DFT results

1. tetragonal Li2BeGeO4 in I-4, vacancy on the oxygen sublattice: the study of a defect in HSE06 (with r2SCAN+rVV10's lattice and size correction) defect's donor level by HSE06, below the conduction-band bottom 3.97 eV, defect's deepest level by HSE06, from the nearer band edge 2.67 eV